First-principles data

formula	space group	method	formation energy from the elements [eV/atom]
IrCuSi2	Pmc2_1	r²SCAN	-0.32